Simulation summary

formula; case; method; remark; result
gas-phase reaction Hf(CH3O)3Cp + HOSiH2OSiH2OH → Hf(OSiH2OSiH2OH)(CH3O)3 + CpH; "second reactant: a molecular model of a pair of neighbouring silanols; surface modeled: silica"; ωB97X-D3(BJ); the new group bends back onto the metal, which a surface may not allow; "new Hf–O bond length in the first product 2.00 Å; MBO(Hf–O) for the new bond in the first product 0.86; new H–O bond length in the first product 0.98 Å; MBO(H–O) for the new bond in the first product 0.87; Hf Hirshfeld charge (first product) 0.84 e"
second intermediate in the aqueous cleavage of the Hf-O bond of Hf(OH)3-OAl(OH)2(H2O) (a cluster model of doped or mixed HfO2) by HF2⁻; "3 further explicit waters, etchant at 1 mol/L, a path on which the metal first binds the new group; at this point: with the bond whole and a new group other than water on the metal"; B3LYP-D4/C-PCM; -; hafnium–oxygen separation along the bond to the leaving group 2.182 Å
gas-phase reaction HfCpCl3 + Si(OH)(OSiH3)3 → Hf(OSi(OSiH3)3)Cl3 + CpH; "second reactant: a molecular model of a lone silanol; surface modeled: silica"; ωB97X-D3(BJ); -; "new Hf–O bond length in the first product 1.91 Å; MBO(Hf–O) for the new bond in the first product 1.09; Hf Hirshfeld charge (first product) 0.70 e; length of the new hydrogen–carbon bond in the second reaction product 1.11 Å; Mayer bond order of the new H-C bond in the second product 0.92"
intermediate of the gas-phase reaction Hf(CH3O)3Cp + cyclo[OSiH2OSiH2] → Hf(OSiH2OSiH2OCH3)(CH3O)2Cp; "singlet, with both the old and the new bonds; second reactant: a molecular model of a siloxane ring of two Si; surface modeled: silica"; ωB97X-D3(BJ); -; "Hf–O separation for the bond that undergoes scission in the reaction 2.16 Å; Hf-O Mayer bond order (bond broken by the reaction) 0.46; Si–O separation for the bond that undergoes scission in the reaction 1.79 Å; Si-O Mayer bond order (bond broken by the reaction) 0.75; Hf–O separation for the bond created by the reaction 2.21 Å; bond order (Mayer) of the Hf–O bond formed on going from reactants to products 0.38"
first intermediate in the aqueous cleavage of the Hf-O bond of HfF3-OSi(OH)3 (a cluster model of a silicate of Hf) by H2O2 (keeping its O-O bond); "3 further explicit waters, etchant at 1 mol/L, a path on which the metal first binds the new group; at this point: with the bond whole and a new group other than water on the metal"; B3LYP-D4/C-PCM; -; hafnium–oxygen separation along the bond to the leaving group 2.013 Å
gas-phase reaction HfCp2Cl2 + Si(OH)2(OSiH3)2 → Hf(OSi(OH)(OSiH3)2)Cp2Cl + HCl; "second reactant: a molecular model of a geminal silanol; surface modeled: silica"; ωB97X-D3(BJ); -; "new Hf–O bond length in the first product 1.98 Å; MBO(Hf–O) for the new bond in the first product 0.92; Hf Hirshfeld charge (first product) 0.59 e; length of the new hydrogen–chlorine bond in the second reaction product 1.28 Å; Mayer bond order of the new H-Cl bond in the second product 0.99"
third transition state in the aqueous cleavage of the Hf-O bond of Hf(OH)3-OSi(OH)3 (a cluster model of a silicate of Hf) by F⁻; "3 further explicit waters, etchant at 1 mol/L, a path on which the metal first binds the new group; at this point: Hf-O breaks"; B3LYP-D4/C-PCM; -; "hafnium–oxygen separation along the bond to the leaving group 3.377 Å; absolute value of the imaginary frequency 37 1/cm"
aqueous Hf–O cleavage intermediate of Hf(OH)3-OHf(OH)3 (cluster model for HfO2) with F⁻ as the attacking species; "3 further explicit waters, etchant at 1 mol/L, a path on which the metal first binds the new group; at this point: with the bond whole and a new group other than water on the metal"; B3LYP-D4/C-PCM; -; "hafnium–oxygen separation along the bond to the leaving group 2.186 Å; new Hf–F bond length 2.062 Å; entering group–reaction centre–leaving group bond angle 84 degrees"
product complex of the gas-phase reaction Hf(CH3O)(MeCp)2(CH3) + cyclo[NHSiH2NHSiH2] → Hf(cyclo[NSiH2NHSiH2])(MeCp)2(CH3) + CH3OH; "singlet; second reactant: a molecular model of a silazane ring of two Si; surface modeled: silicon nitride"; ωB97X-D3(BJ); -; "Hf–O separation for the bond that undergoes scission in the reaction 3.69 Å; Hf-O Mayer bond order (bond broken by the reaction) 0.08; H–N separation for the bond that undergoes scission in the reaction 1.97 Å; H-N Mayer bond order (bond broken by the reaction) 0.06; Hf–N separation for the bond created by the reaction 2.09 Å; bond order (Mayer) of the Hf–N bond formed on going from reactants to products 0.84"
product complex for the gas-phase ligand-exchange reaction Hf(CH3O)4 + Al(CH3)3 → Hf(CH3O)3(CH3) + Al(CH3O)(CH3)2; 2S+1 = 1; ωB97X-D3(BJ); -; "Hf–O separation for the bond that undergoes scission in the reaction 2.16 Å; Hf-O Mayer bond order (bond broken by the reaction) 0.48; Al–C separation for the bond that undergoes scission in the reaction 4.16 Å; Al-C Mayer bond order (bond broken by the reaction) 0.00; Hf–C separation for the bond created by the reaction 2.22 Å; bond order (Mayer) of the Hf–C bond formed on going from reactants to products 1.06"
Hf(OH)3–OTi(OH)3 in an aqueous environment; prior to attack on the bond marked by the dash; B3LYP-D4/C-PCM; -; hafnium–oxygen separation along the bond to the leaving group 1.998 Å
gas-phase reaction HfCp2Cl2 + Si(OH)(CH3)(OSiH3)2 → Hf(OSi(CH3)(OSiH3)2)Cp2Cl + HCl; "second reactant: a molecular model of a silanol beside a methyl; surface modeled: a low-k organosilicate"; ωB97X-D3(BJ); -; "new Hf–O bond length in the first product 1.98 Å; MBO(Hf–O) for the new bond in the first product 0.92; Hf Hirshfeld charge (first product) 0.59 e; length of the new hydrogen–chlorine bond in the second reaction product 1.28 Å; Mayer bond order of the new H-Cl bond in the second product 0.99"